Calculations on monoclinic potassium rubidium aluminum selenide KRbAl2Se4 (Pm) with HISS+SOC yield a computed energy band gap of 3.9 eV.

With MS-B86bl, we obtain for ilmenite-type ZnTiO3 (R-3) (+1.5% uniaxial strain along [0001]) a volume per atom of 11 Å^3/atom.

Calculations on TiPd5P (P4/mmm) with DFT-r2SCAN yield a frequency of the lowest Γ-point optical mode (negative values denote imaginary frequencies) of 96.37 1/cm.

Calculations on PtAl4Si (P4/mmm) with rev-vdW-DF2 yield a DOS near E_F (about ±0.2 eV) of 0.284 states/eV per atom.

With DFT-r2SCAN, we obtain for tetragonal intermetallic MnFe2Co3 (P4/mmm) a volume per atom of 12 Å^3/atom.

With DFT-PBEsol, we obtain for rhombohedral scandium indium gallium nitride Sc2In2GaN5 (R-3m) a Hill-averaged shear modulus G_H of 100.1 GPa, a polycrystalline Young's modulus (Hill) of 257.3 GPa, a C11 of 373.1 GPa, a C12 of 134.8 GPa and a C13 of 101.9 GPa.

With DFT-PBEsol, we obtain for Mg2HgZnTe3S (Cm) an average electron effective mass of 0.11 m₀.

Calculations on Al2SbAs (P-4m2) (2 + 2 superlattice) with PET-OMat-S (machine-learned potential) yield a ΔE_f of -0.3 eV atom⁻¹.